Simulation summary

| Compound | Method | Remark | Segregation energy from the energetically most favorable site in bulk aluminum (negative if exothermic) [eV] |
|---|---|---|---|
| Ni diffusion along the Σ3(112)[1-10] symmetric tilt GB in fcc Al | DFT-r2SCAN | this method missed its lab check | -0.64 |